First-principles data

zirconium zinc arsenide ZrZnAs$_{2}$ (space group No. 156), (01-13)-oriented surface; r²SCAN; surface energy 0.71 J/m2